Calculated properties

Crystal  Symmetry  Theory  Result
VCo6Zn5  Cmmm  r2SCAN meta-GGA  ρλ product along the least favorable axis 35.2 ×10⁻¹⁶ Ω m²
YScMgCo  P4mm  r2SCAN meta-GGA  ρλ product along the least favorable axis 50.3 ×10⁻¹⁶ Ω m²; current spin polarization 87 %
Sc4GeSe3  I4/mmm  r2SCAN meta-GGA  ρλ product along the least favorable axis 22.1 ×10⁻¹⁶ Ω m²
Fe4Si  I4/m  r2SCAN meta-GGA  ρλ product along the least favorable axis 10.6 ×10⁻¹⁶ Ω m²; current spin polarization 80 %
La3RuSn2  Pnma  r2SCAN meta-GGA  ρλ product along the least favorable axis 88.8 ×10⁻¹⁶ Ω m²
Fe2Co2Ni5  C2/m  r2SCAN meta-GGA  ρλ product along the least favorable axis 10.6 ×10⁻¹⁶ Ω m²; current spin polarization 82 %
Y2MgZn4Al3  P-4m2  r2SCAN meta-GGA  ρλ product along the least favorable axis 16.1 ×10⁻¹⁶ Ω m²
Mn3FePt12  P4/mmm  r2SCAN meta-GGA  ρλ product along the least favorable axis 10.9 ×10⁻¹⁶ Ω m²; current spin polarization 25 %